substitutional Ru at the Ti site 0.4 Å below the Si/Ti-terminated TiSi(210) surface, axes b < c < a by rev-vdW-DF2 → Ru height above the topmost atoms of the clean surface -0.68 angstrom, Ru off-centering distance 0.26 angstrom, closest ruthenium–silicon contact distance 2.31 angstrom, closest ruthenium–titanium contact distance 2.78 angstrom, Bader effective charge of Ru -0.81 e, max. host atom displacement 0.15 angstrom